Simulation summary

formula & space group & case & functional & remark & result \\
\hline
CuAu-I ordered In$_{0.5}$Ga$_{0.5}$As & - & $\mathrm{Sb_{Ga}}$, net spin 0 μB at charge +2 and 1 μB at charge +1 & HISS & such values missed their lab check & free-to-bound emission linewidth at 0 K (hole capture in charge state +1) 0.15 eV \\
polar orthorhombic (Pca21) Hf0.75Zr0.25O2 with Al on 6.25% of the cation sites and compensating vacancies on 1.56% of the O sites & - & stress-free, one quasi-random Hf23Zr7Al2O63 cell & r2SCAN+rVV10 & not checked against measurements & unit-cell edge length a 5.233 Å; b-axis lattice constant 5.007 Å; c lattice parameter 5.041 Å \\
reactant complex of the gas-phase protolysis WH2Cp2 + CH3CH2OH → WH(CH3CH2O)Cp2 + H2 & - & singlet & PBE0-D3(BJ)//ωB97X-D3(BJ) & not checked against measurements & H − H(separated reactants) at 298 K -31.7 kJ mol⁻¹ \\
amorphous Hf2Si2O5N2 & - & reaction Hf-O + HBr → Hf-Br + H-O of one molecule with one Hf-O bond, at one 2.02 Å bond picked for a low transition state, with the attacked Hf bonded to 3 O and 2 N, and the leaving O to 1 Si and 1 Hf at an angle of 104° to the bond, before the molecule comes & r2SCAN+rVV10 & a learned potential made the glass & q$_{Bader}$(attacked Hf) 2.54 e; leaving O Bader charge -1.48 e \\
α-cristobalite SiO$_2$(101) slab bearing 4.9 single silanols (≡Si-OH) per square nanometer of surface & - & band of the O-H stretch of OH bonded to Hf and Si (one mode per cell) at the reacting site before the step Hf-O-H* + ZnEt2 → Hf-O-ZnEt* + C2H6 (earlier: HfCl4 binds at O-H and loses Cl as HCl, then H2O replaces the grafted group's Cl with OH, releasing HCl (three times)), 1.6 nm² cell & r2SCAN+rVV10 & not checked against measurements & IR band intensity per simulation cell (electric field along the surface normal) 15 km/mol \\
polar Pca2₁ phase of Hf$_{0.5}$Zr$_{0.5}$O$_2$ with 12.5 cat.% Y and F on 6.25% of anion sites & - & stress-free, one quasi-random Hf14Zr14Y4O60F4 cell, uniform polarization reversal with the polar and spacer layers swapping roles & HSE06 on r2SCAN+rVV10 geometries & - & theoretical bandgap energy (at the transition state) 5.7 eV \\
gaseous Pd(NH2)(hfac) & - & name: amido(hexafluoroacetylacetonato)palladium & ωB97M-V//ωB97X-D3(BJ) & not checked against measurements; spin-contaminated & vertical detachment energy of the anion 3.06 eV \\
polar orthorhombic (Pca21) ZrO$_2$ with Si on 3.12% of the cation sites and Ce on 3.12% of the cation sites & - & stress-free, one quasi-random Zr30SiCeO64 cell, uniform polarization reversal through the tetragonal structure & r2SCAN & the same calculation in r2SCAN+rVV10 missed its lab check; probably an upper bound; real films switch at far lower fields & theoretical intrinsic coercivity from the steepest slope of the polarization-reversal path, forward 4.1 MV/cm; intrinsic switching field from the maximum slope of the energy path, backward 7.2 MV/cm \\
overall reaction W(C$_6$H$_6$)$_2$(g) + 18 CH$_3$CH$_2$OH(g) → W(s) + 18 CH$_3$CHO(g) + 12 CH$_4$(g) & - & - & ωB97M(2) with measured sublimation enthalpies & the same calculation in ωB97M-V missed its lab check & Δ$_r$H(298 K) 0.10 eV \\
amorphous In-Ga-Zn oxide (In:Ga:Zn = 1:3:6) & - & Zn atom (bonded to 4 O at 1.90 to 2.05 Å), defect-free, quenched sample 5 & r2SCAN with semicore states & such values missed their lab check; a learned potential made the glass; the sign means little, as η is near 1 & nuclear quadrupole coupling constant C_Q of ⁶⁷Zn 18.2 MHz \\
4H-SiC(000-1), with one H on each top C atom, after adsorbing 6.1 HF per nm² & - & reaction HF(g) → HF(surface, split or whole), 0.98 nm² cell & RPBE//r2SCAN+rVV10 & r2SCAN+rVV10 missed its lab check on metals; a rebuilt layer, which a real surface needn't reach; on the hexagonally stacked one of this polytype's two terraces & coverage-averaged reaction energy, 0 → this coverage -0.84 eV; incremental reaction energy, averaged from 4.1 per nm² up to this coverage -0.95 eV \\
pristine (101) facet of anatase TiO$_2$ & - & Cl atom (bonded to Ti) of intact adsorbed TiCl4, coverage 0.86 per nm² & HSE06 ΔSCF on r2SCAN+rVV10 geometries & its lab check passed, but had no case like this & binding energy E$_b$ of the chlorine 2p3/2 level with respect to the vacuum level of the surface without adsorbates (calibrated to one measured line) 203.46 eV \\
otherwise H-covered Si(110) & - & band of the Ge-Si stretch of SiH2 bonded to Cl and Ge (one mode per cell) at the reacting site after the step SiH2Cl2(g) → SiH2Cl* + Cl* (at two bonded surface atoms (bare Si and bare Ge)), 1.3 nm² cell & PBEsol & not checked against measurements; the product may have lower forms; less sure, as it couples to atoms that were held & IR band intensity per simulation cell (electric field along the surface normal) 0.0 km/mol \\
Si$_4$O$_5$N$_2$ glass & - & reaction Si-N + H2 → Si-H + H-N of one molecule with one Si-N bond, at one 1.74 Å bond picked as typical, with the attacked Si bonded to 2 O and 2 N, and the leaving N to 3 Si at angles of 115° and 126° to the bond & rev-vdW-DF2 on r2SCAN+rVV10 geometries & barely checked against measurements; a learned potential made the glass; probably about 0.2 eV too low, to judge by coupled cluster on molecules; the highest of 3 saddles & E(TS) − E(free molecule) − E(empty glass) 2.62 eV; reaction barrier measured from the molecule's most stable state beside the bond 2.57 eV \\
Si vacancy with 2 added H atoms near the HfO$_2$/Si(001) interface & - & 3.1 Å into the Si from interface 1, the upper (001) face of Si against HfO2 & r2SCAN & one site in one model; includes a wider rearrangement of the stack; its rebonding leaves an atom further out short of a bond; the passivant doesn't stay bonded at the defect; its depth differs with its charge; not checked against measurements & total detachment energy of 2 H to free atoms at unchanged charge state +2 3.82 eV \\
a-Ga-Zn-O (cation ratio Ga:Zn = 2:1) & - & Ga atom (bonded to 4 O; 3.92 Å from the defect) at an O vacancy with one H 2.0 Å away (charge -1; as H on metal; the missing O was bonded to 2 Ga and 2 Zn; the metals nearest to the vacant site are Ga at 1.5 Å, Zn at 1.6 Å, Ga at 2.0 Å, Zn at 2.7 Å and Zn at 2.8 Å) & HSE06 on r2SCAN geometries & such values missed their lab check; a learned potential made the glass; metals trap two of the electrons & ⁷¹Ga C_Q -20.5 MHz \\
a-In-Zn-O (cation ratio In:Zn = 1:2) & - & Zn atom (bonded to 4 O; 2.96 Å from the defect) at an O vacancy (charge 0; the missing O was bonded to 1 In and 3 Zn; nearest metals Zn at 1.7 Å, In at 2.4 Å, Zn at 2.4 Å, Zn at 2.7 Å and Zn at 3.0 Å) & r2SCAN & such values missed their lab check; a learned potential made the glass & nuclear quadrupole coupling constant C_Q of ⁶⁷Zn 22.5 MHz; quadrupole asymmetry parameter η 0.20 \\
cubic ordered Mg$_{0.25}$Zn$_{0.75}$Se & P$\bar{4}$3m, cubic & $\mathrm{Cd_{Mg}}$, an ordered alloy, with the pure elements as reservoirs & rev-vdW-DF2 with HSE06 band edges & not checked against measurements & defect formation energy E^f for a mid-gap Fermi level 1.43 eV; equilibrium charge state for a mid-gap Fermi level 0.00 e \\
bare ZnS(110) of the F4̄3m zinc-blende polymorph & - & etch step CCl4(g) → CCl3 (near the surface, with no covalent bond to it) + Cl (on 1 Zn), where the CCl3 is held as a cation (CCl4 breaking its C-Cl bond), 1.22 nm² cell & rev-vdW-DF2//r2SCAN+rVV10 & not checked against measurements; the saddle may be that of another motion & activation barrier relative to the adsorbed state 0.92 eV; E$_{TS}$ relative to the separated reactants 0.50 eV; backward reaction barrier 0.05 eV; highest overall barrier between any state and a later state on the energy profile 0.92 eV \\
low-density amorphous InGaZnO$_4$ (4.75 g/cm³) & - & H atom (neighbours Zn at 1.77 Å (which has 3 O), In at 1.88 Å (4 O); nearest O at 2.80 and 2.83 Å) at an O vacancy with one H 3.1 Å away (charge 0; as H on metal; the missing O was bonded to 1 In, 1 Ga and 1 Zn; the metals nearest to the vacant site are In at 1.7 Å, Zn at 2.2 Å, Zn at 3.2 Å, In at 3.4 Å and Ga at 3.4 Å) & LAK on r2SCAN geometries & a learned potential made the glass; this form is never the stable one in HSE06 & s-projected atomic spin population (PAW sphere) 0.006 electrons \\
fluorinated ($\bar{1}$11) facet of m-HfO$_2$ (θ_F = 18.3 nm⁻²) & - & C atom (bonded to 2 H and 2 C; one of 2 alike) of intact adsorbed BuSH, coverage 0.76 per nm² & r2SCAN ΔSCF on r2SCAN+rVV10 geometries & not checked against measurements; the surface is metastable, as it has a lower form; a bond of the surface opens & core-level C 1s binding-energy shift (relative to C bonded to 2 H and 2 C in gaseous BuSH, the lower in binding energy of 2 such) -0.02 eV; initial-state part of the C 1s shift (relative to C bonded to 2 H and 2 C in gaseous BuSH, the lower in binding energy of 2 such) 0.73 eV; final-state (screening) part of the C 1s shift (relative to C bonded to 2 H and 2 C in gaseous BuSH, the lower in binding energy of 2 such) -0.75 eV \\
hexagonal ruthenium metal & P6$_3$/mmc, hexagonal & Ta randomly substituted for Ru, 3.1 per 100 lattice sites & PBEsol & - & root-mean-square displacement of atoms from their ideal lattice positions 0.03 Å; maximum principal strain relative to the perfect crystal at equal volume, in any cell, ±2 percentage points 0.1 % \\
clean AlN(0001)-2×2 with Al adatoms & - & neutral Y atom on Al's site, 1.00 nm² cell & HSE06-D3(BJ)//r2SCAN+rVV10 & includes a rearrangement of the surface; its k-points omit Γ, so the gap may be too wide & theoretical gap of the thin slab with its surface states (with Y in the fifth atomic layer) 1.80 eV; highest occupied level of the slab (with Y in the fifth atomic layer, relative to vacuum) -4.57 eV; lowest unoccupied level of the slab (with Y in the fifth atomic layer, relative to vacuum) -2.77 eV \\
H-terminated Ge(111) with one H per top-layer Ge atom & - & etch step Br2(g) → Br (on a further Ge and a further Ge) + Br (on a further H), with the surface's Ge-Ge and Ge-H parted, which frees HBr (the first reaction of Br2 near the Ge-Ge back bond of (*Ge)GeBr3; once the site has reacted with 2 HBr), 1.25 nm² cell & HSE06-D3(BJ)//r2SCAN+rVV10 & r2SCAN+rVV10 missed its lab check on barriers; a lower path may exist; another bond may react more easily; the saddle may be that of another motion & activation barrier relative to the adsorbed state 1.11 eV; E$_{TS}$ relative to the separated reactants 0.61 eV; backward reaction barrier 0.55 eV; highest overall barrier between any state and a later state on the energy profile 1.11 eV \\